According to PET-OMAD-S (machine-learned potential), monoclinic ZrGe3Si2N8 (No. 5) (biaxially strained by +1.5% in the (001) plane) has an energy relative to the unstrained cell of 5.082 meV/atom and a mean in-plane stress, positive in tension of 4.771 GPa.
At the SevenNet-l3i5 (machine-learned potential) level, monoclinic AuNi (No. 12) (biaxially strained by -3% in the (100) plane) shows an energy relative to the unstrained cell of 23.25 meV/atom and a mean in-plane stress, positive in tension of -8.951 GPa.
At the MACE-MPA-0 (machine-learned potential) level, trigonal YbMn2SbBi (No. 156) (ε = +1.6% along [0001], all other strain components zero) shows an energy relative to the unstrained cell of 1.203 meV/atom and a uniaxial stress, positive in tension of 0.911 GPa.
At the PET-MAD-S 1.6 (machine-learned potential) level, HfZrSiGeO8 (I-4m2) (+3.6% biaxial strain in the (001) plane, other dimensions held) shows an energy relative to the unstrained cell of 38.04 meV/atom and a mean in-plane stress, positive in tension of 13.48 GPa.
According to GFN1-xTB (tight binding), wurtzite Si0.5Ge0.5 (biaxially strained by +1.2% in the (11-20) plane) has an energy relative to the unstrained cell of 3.076 meV/atom and a mean in-plane stress, positive in tension of 1.748 GPa.
At the LDA level, h-BN (No. 194) (+1% strain applied along the [1-100] axis) shows an energy relative to the unstrained cell of 2.366 meV/atom and a uniaxial stress, positive in tension of 8.845 GPa.
At the PET-OMat-S (machine-learned potential) level, GeSi2O6 (C222) (+1% biaxial strain in the (100) plane) shows an energy relative to the unstrained cell of 1.550 meV/atom and a mean in-plane stress, positive in tension of 1.658 GPa.
According to PET-MAD-S 1.6 (machine-learned potential), orthorhombic ordered Ge0.25Si0.75O2 (No. 65) (biaxially strained by +3% in the (010) plane) has an energy relative to the unstrained cell of 34.34 meV/atom and a mean in-plane stress, positive in tension of 21.12 GPa.
At the MACE-MPA-0 (machine-learned potential) level, rhombohedral Co9MoTa2 (No. 160) (+1.6% biaxial (0001) strain at constant perpendicular cell length) shows an energy relative to the unstrained cell of 10.34 meV/atom and a mean in-plane stress, positive in tension of 8.328 GPa.
At the LDA level, 4H-SiC (biaxially strained by +0.75% in the (0001) plane) shows an energy relative to the unstrained cell of 1.753 meV/atom and a mean in-plane stress, positive in tension of 4.528 GPa.
According to PET-OMAD-S (machine-learned potential), SnGe3O8 (Immm) (-2.4% uniaxial strain along [010]) has an energy relative to the unstrained cell of 7.004 meV/atom and a uniaxial stress, positive in tension of -9.379 GPa.
According to MACE-MPA-0 (machine-learned potential), trigonal MoW2HfN4 (No. 164) (biaxially strained by +1.5% in the (10-10) plane) has an energy relative to the unstrained cell of 9.156 meV/atom and a mean in-plane stress, positive in tension of 9.198 GPa.